Calculated properties

Formula & System & Method & Remark & ¹⁷O C_Q [MHz] & Asymmetry parameter of the nuclear quadrupole interaction \\
\hline
low-density a-InGaZnO4 (ρ = 4.75 g/cm³) & O atom (neighbours Ga at 1.80 Å (which has 3 O), Ga at 1.86 Å (4 O), Zn at 2.01 Å (4 O); 2.18 Å from the defect) at an O vacancy (charge +2; the missing O was bonded to 1 In, 1 Ga and 1 Zn; nearest metals Zn at 1.9 Å, In at 2.2 Å, Ga at 2.5 Å, Ga at 3.2 Å and Ga at 3.3 Å) & LAK on r2SCAN geometries & such values missed their lab check; a learned potential made the glass & 4.10 & 0.51 \\